Computed values

Formula  Symmetry  Method  Result
C5H6BiCl4N  Cc  r2SCAN+SOC  E_g (r2SCAN+SOC) 3.00 eV
RaBiO2Br  No. 63  r2SCAN+rVV10  ΔE(VB1–VB2) 0.47 eV
YIn2PuSe4  P2/m  r2SCAN+rVV10  hole effective mass m_h* at 8° from the (001) normal 0.25 mₑ; effective mass of holes at 8° to the a-axis 0.65 mₑ; effective mass of holes in the b direction 0.75 mₑ
Co2PtSi4  No. 166  r2SCAN  nearest-neighbour Co–Si distance 2.27 Å; nearest-neighbour Pt–Si distance 2.53 Å